DFT (PBE) run on C54 TiSi2 [Fddd], neutral Si vacancy, 36-atom cell finished: density of states within about 0.4 eV of the Fermi level = 0.459 states/eV per atom
revTPSS run on TaSi2C3 [P3m1], Sb substituting for Ta, 1 in 4 finished: density of states within about 0.4 eV of the Fermi level = 0.311 states/eV per atom
GFN1-xTB (tight binding) run on germanium, V(Ge)⁰ defect, 32-atom cell finished: density of states within about 0.4 eV of the Fermi level = 0.296 states/eV per atom
WC run on TiVSi₄ [P2/c, No. 13], v(V)⁰ defect, 24-atom cell finished: density of states within about 0.4 eV of the Fermi level = 0.378 states/eV per atom